Simulation summary

At the B3LYP-D4/C-PCM level, the second transition state in the aqueous cleavage of the Sn-O bond of Sn(OH)3-OGa(OH)2(H2O) (a cluster model of an oxide of In, Ga, Zn or Sn, such as IGZO or ITO) by H2O2 (keeping its O-O bond) (3 further explicit waters, etchant at 1 mol/L, a path on which the metal first binds the new group; at this point: 2 H transfers) shows a r(Sn–O_leaving) of 2.003 angstrom and a modulus of the imaginary frequency ω_i of 620 1/cm.